Simulation summary

layered LiRhO2 (space group R-3m) by HSE03 -> calculated lowest direct bandgap 3.154 eV
Fe2Co3Ni3 (space group P-4m2), +0.75% biaxial strain in the (001) plane by PBEsol -> V/N 11 Å³/atom
Mn2Co5Pt (space group P4/mmm, no. 123) by PBEsol -> spin polarisation of the electronic states near the Fermi level -8.92 %, maximum local spin moment 1.742 μ_B
W2Mo (space group P-3m1) by PBEsol -> V/N 16 Å³/atom
TiMo2 (space group I4/mmm, no. 139) by PBE -> elastic stiffness c33 318.5 GPa, elastic stiffness c44 68.89 GPa, Drude plasma energy ħω_p averaged over directions 6.114 eV, Drude plasma frequency for light polarized in the basal plane 6.813 eV, intraband plasma energy for polarisation parallel to the c axis 4.397 eV, direction-averaged ρλ 7.698 10⁻¹⁶ Ω m²
Na6CTe (space group P-6m2, no. 187) by PET-MAD-S 1.6 (machine-learned potential) (remark: without LO-TO splitting) -> highest-frequency Γ mode without LO–TO splitting 342 cm⁻¹
ordered Ga0.75Al0.25Sb (space group Pm, no. 6) by PBE+D3(BJ) -> V/N 29 Å³/atom
4H hexagonal Ag, -0.75% axial strain in the [1-100] direction by EAM (force field) (remark: without LO-TO splitting) -> highest-frequency Γ mode without LO–TO splitting 165 cm⁻¹